Compound; Symmetry; Case; Functional; Remark; Result
SiH3SiHSiH3 adsorbate on the silicon-terminated (110) face of Mo3Si already covered by 8.9 additional silicon atoms per square nanometer; -; in-plane cell area 1.35 nm²; rev-vdW-DF2; this method missed its lab check on clean surfaces; ΔEf [SiH4(g)/H2(g) reference] -1.00 eV
near-interface N vacancy in SiO2/GaN(1-100); -; 1.7 Å into the GaN from interface 1, at a site bonded to 4 Ga, Fermi level at the VBM of GaN, against N2 molecules; DFT (r2SCAN); "one site in one model; the defect moves or rebonds away from this site; not checked against measurements"; formation energy, charge state +1 0.33 eV
HCO adsorbed on Mo(321) precovered with 3.6 N(CH3)2 per nm²; -; 1.11 nm² cell; RPBE//rev-vdW-DF2; the same calculation in rev-vdW-DF2 missed its lab check on clean surfaces; "formation energy relative to CH4(g), H2O(g) and H2(g) 1.29 eV; adsorption energy penalty vs. the clean surface (positive = weaker binding) 0.41 eV"
SiH3 adsorbed on Si-terminated MnP-type RhSi(011) (axes b < a < c) precovered with 15.2 Si per nm²; -; in-plane cell area 1.58 nm²; rev-vdW-DF2; this method missed its lab check on clean surfaces; ΔEf [SiH4(g)/H2(g) reference] -0.74 eV
SiBrCl adsorbed on Si-terminated Mo5Si3(110); -; -; RPBE//rev-vdW-DF2; the same calculation in rev-vdW-DF2 missed its lab check; ΔE_form (ref. HCl(g), SiH4(g), HBr(g), H2(g)) -1.92 eV
CH2 on Si-terminated TaSi2(10-12) with a preadsorbed CH3 density of 7.9 × 10¹⁴ cm⁻²; -; in-plane cell area 1.53 nm²; optB88-vdW//rev-vdW-DF2; "the same calculation in rev-vdW-DF2 missed its lab check on clean surfaces; the surface itself rearranges; an adsorbed state may be short-lived; the layer has a lower arrangement that the search missed"; "ΔEf [CH4(g)/H2(g) reference] 0.71 eV; adsorption energy penalty vs. the clean surface (positive = weaker binding) 0.20 eV"
adsorbed CH2OH on Ru(0001) bearing 1.3 preadsorbed 1,1,1,5,5,5-hexafluoroacetylacetonate (hfac) groups per nm²; -; 1.59 nm² cell, hfac: hexafluoroacetylacetonate; optB88-vdW//rev-vdW-DF2; the same calculation in rev-vdW-DF2 missed its lab check on clean surfaces; formation energy relative to CH4(g), H2O(g) and H2(g) 0.45 eV
cyclic C(CH)CCCCH(O) adsorbed on the Ir(100) surface; -; -; RPBE//rev-vdW-DF2; the same calculation in rev-vdW-DF2 missed its lab check; formation energy relative to CH4(g), H2O(g) and H2(g) 10.84 eV
an In vacancy near the interface of Al2O3 on In-terminated InP(001); -; 1.2 Å into the InP from interface 1, the upper cation-terminated (001) face of InP against Al2O3, at a site bonded to 2 O + 2 P, Fermi level at the VBM of InP, against tetragonal In; DFT (r2SCAN); "one site in one model; the defect moves or rebonds away from this site; not checked against measurements"; formation energy, charge state 0 2.51 eV
N on O's site near the interface of Al2O3 on Al0.25Ga0.75N(0001); -; 1.7 Å into the amorphous Al2O3 from interface 2, the N face, (000-1), of Al0.25Ga0.75N against Al2O3, at a site bonded to 3 Al, Fermi level at the VBM of Al0.25Ga0.75N, against N2 molecules and O2 molecules; hybrid DFT (HSE06); "one site in one model; the defect moves or rebonds away from this site; not checked against measurements"; formation energy, charge state -1 6.53 eV
CH3C(CH3)OH(ads) on Pt(111); -; -; r2SCAN+rVV10//rev-vdW-DF2; the same calculation in rev-vdW-DF2 missed its lab check; formation energy relative to CH4(g), H2O(g) and H2(g) 1.64 eV
CH2CHCH2 adsorbed on Si-terminated PtSi(011) (axes b < a < c) with 12.7 Pt per nm² adsorbed beforehand; -; in-plane cell area 1.58 nm²; r2SCAN+rVV10//rev-vdW-DF2; "the same calculation in rev-vdW-DF2 missed its lab check on clean surfaces; the surface itself rearranges; the layer rearranges into a lower form than its reference; the layer has a lower arrangement that the search missed; the layer is metastable"; ΔEf [CH4(g)/H2(g) reference] 1.96 eV
O_i in a-In2O3; -; site where it relaxes to a peroxide ion at charge 0, O bonded to In (2.21, 2.42 Å) and its partner O to In (2.25, 2.32, 2.56 Å), EF at the conduction band bottom, against ½O2; DFT (r2SCAN); "a learned potential made the glass; not checked against measurements, and a related check on crystals missed; one site in one model"; "formation energy of the defect in the 0 charge state 0.78 eV; formation energy of the defect in the -2 charge state -0.69 eV"
near-interface Ge vacancy in HfO2/Ge(001); -; interface 1, upper Ge (001) face/HfO2, 7.5 Å on the Ge side, 4 Ge coordination at the site, EF = EV of Ge, vs. Ge; hybrid DFT (HSE06); "one site in one model; not converged with the cell's size; not checked against measurements"; "formation energy, charge state -1 3.18 eV; formation energy, charge state -2 3.41 eV"
F_i in a-In-Ga-O (In:Ga = 1:1); -; site where it relaxes to a fluoride ion in the -1 charge state, d(F–In) = 2.18, 2.23, 2.28 Å, EF = EC, μ_F = ½E(F2); HSE06 (relaxed in HSE06); "a learned potential made the glass; not checked against measurements; one site in one model"; formation energy of the defect in the -1 charge state -2.86 eV
interstitial O atom close to the interface between SiO2 and 4H-SiC(1-100); -; 0.0 Å into the 4H-SiC from interface 2, bonded to 2 Si at charge +1, bonded to 2 Si at charge -2, Fermi level at the VBM of 4H-SiC, against O2 molecules; HISS; "one site in one model; its rebonding leaves an atom further out short of a bond; its depth differs with its charge; not checked against measurements"; formation energy, charge state -1 3.09 eV
interstitial H close to the interface of Al2O3 on the In-terminated (001) surface of InAs; -; 1.0 Å into the InAs from interface 2, the lower cation-terminated (001) face of InAs against Al2O3, bonded to 1 O at charge +1, bonded to 1 In at charge -1, Fermi level at the VBM of InAs, against H2 molecules; HISS; "one site in one model; not converged with the cell's size; its depth differs with its charge; not checked against measurements"; formation energy, charge state -1 1.67 eV
Rh(CH2CHCH2)(CO)(ads) on (Al,Rh)-terminated RhAl(110) with AlCl(ads) already present at 4.9 nm⁻²; -; in-plane cell area 1.01 nm²; rev-vdW-DF2; "this method missed its lab check on clean surfaces; an adsorbed state may be short-lived"; "formation energy relative to Rh(s), CH4(g), H2O(g) and H2(g) 3.14 eV; adsorption energy penalty vs. the clean surface (positive = weaker binding) -0.30 eV"
near-interface Si vacancy in Si3N4/Si(111); -; 3.7 Å past interface 1 into silicon, position bonded to 4 Si, electron chemical potential at the Si VBM, atomic chemical potential from Si; hybrid DFT (HSE06); "one site in one model; the defect moves or rebonds away from this site; not checked against measurements"; "formation energy, charge state +1 2.54 eV; formation energy, charge state 0 1.80 eV; formation energy, charge state -1 2.72 eV; formation energy, charge state -2 4.15 eV"
ruthenium monosilicide (RuSi); Pm-3m; neutral vacant ruthenium site (VRu); optB86b-vdW on r2SCAN geometries; not checked against measurements; E_form vs. elemental bulk Ru 1.89 eV
an O vacancy near the interface of amorphous HfO2 on monolayer MoS2; -; 3.0 Å into the amorphous HfO2 from interface 2, at a site bonded to 4 Hf, Fermi level at the VBM of monolayer MoS2, against O2 molecules; HISS; "one site in one model; a nearby site is lower; a lower state of another sort isn't counted; a lower structure may be missing; not checked against measurements"; formation energy, charge state +2 0.86 eV
substitutional Ga on the As site near the interface of HfO2 on GaAs(110); -; 1.1 Å into the GaAs from interface 1, the upper (110) face of GaAs against HfO2, at a site bonded to 3 Ga + 1 Hf, Fermi level at the VBM of GaAs, against α-Ga and grey As; hybrid DFT (HSE06); "one site in one model; a hybrid's energy for a metal is a doubtful reference; not checked against measurements"; "formation energy, charge state +2 2.15 eV; formation energy, charge state +1 1.86 eV; formation energy, charge state 0 1.66 eV"
an O vacancy in amorphous In-Ga-Sn-Zn oxide (In:Ga:Sn:Zn = 2:1:1:2); -; mean over sites, Fermi level at the conduction band minimum, against ½O2; hybrid DFT (HSE06); "a learned potential made the glass; not checked against measurements; some of its traps are shallow in r2SCAN, and may ionise in a larger cell"; formation energy of the defect in the 0 charge state 3.47 eV
atomic H adsorbed on Al/Ni-terminated NiAl(110) precovered with 1.2 iPr-amd per nm²; -; 1.64 nm² cell, iPr-amd: N,N'-diisopropylacetamidinate; RPBE//rev-vdW-DF2; the same calculation in rev-vdW-DF2 missed its lab check on clean surfaces; ΔE_form, H2(g) reference -0.19 eV
H interstitial near SiO2 on both polar faces of Al0.25Ga0.75N; -; 3.6 Å into a-SiO2 from interface 2, N-face Al0.25Ga0.75N(000-1)/a-SiO2, bonded to 1 O for q = +1, to 1 Ga for q = -1, EF = VBM of Al0.25Ga0.75N, relative to H2 molecules; hybrid DFT (HSE06); "one site in one model; not checked against measurements"; formation energy, charge state +1 -3.14 eV
atomic H adsorbed on Al-terminated Al3Ti(110) precovered with 3.6 N(CH3)2 per nm²; -; 1.4 nm² cell; r2SCAN+rVV10//rev-vdW-DF2; the same calculation in rev-vdW-DF2 missed its lab check on clean surfaces; "ΔE_form, H2(g) reference -0.40 eV; adsorption energy penalty vs. the clean surface (positive = weaker binding) -0.22 eV"
Ru(CO)/RuAl(110) with mixed Al/Ru termination; -; -; RPBE//rev-vdW-DF2; "the same calculation in rev-vdW-DF2 missed its lab check; some starts fell apart, so it may be short-lived"; formation energy relative to Ru(s), CH4(g), H2O(g) and H2(g) 2.82 eV
interstitial O atom in the vicinity of the a-Al2O3/a-InGaZn4O7 interface; -; depth 0.1 Å from interface 1 into amorphous Al2O3, bonded to 2 O (charge +2), to 2 Al + 3 Zn (charge -2), EF at VBM(a-InGaZn4O7), relative to gas-phase O2 molecules; DFT (r2SCAN); "one site in one model; the defect moves or rebonds away from this site; not converged with the cell's size; not checked against measurements"; formation energy, charge state -1 1.30 eV
SiHCl2 adsorbed on Si-terminated CoSi2(111) precovered with 1.8 PF3 per nm²; -; 1.12 nm² cell; r2SCAN+rVV10//rev-vdW-DF2; the same calculation in rev-vdW-DF2 missed its lab check on clean surfaces; "formation energy relative to HCl(g), SiH4(g) and H2(g) -2.82 eV; adsorption energy penalty vs. the clean surface (positive = weaker binding) -0.02 eV"
self-trapped holes (a peroxide at charge +2) in amorphous In-Ga oxide (In:Ga = 1:5); -; on atoms within a few Å of an O site at the VBM, initially bonded to Ga (1.85 Å), Ga (1.90 Å) and In (2.23 Å), EF at the CBM, relative to the defect-free film; HISS; "a learned potential made the glass; not checked against measurements, and a related check on crystals missed; one site in one model"; formation energy of the defect in the +2 charge state 5.60 eV
MeCp adsorbed on Hf/N-terminated HfN(100); -; -; RPBE//rev-vdW-DF2; the same calculation in rev-vdW-DF2 missed its lab check; ΔEf [CH4(g)/H2(g) reference] 6.42 eV
near-interface N vacancy in Al2SiO5/GaN(0001); -; 6.2 Å into the GaN from interface 2, the N face, (000-1), of GaN against Al2SiO5, at a site bonded to 4 Ga, Fermi level at the VBM of GaN, against N2 molecules; HISS; "one site in one model; not checked against measurements"; "formation energy, charge state +3 -0.50 eV; formation energy, charge state +2 0.38 eV; formation energy, charge state +1 1.13 eV; formation energy, charge state 0 4.61 eV; formation energy, charge state -1 8.16 eV"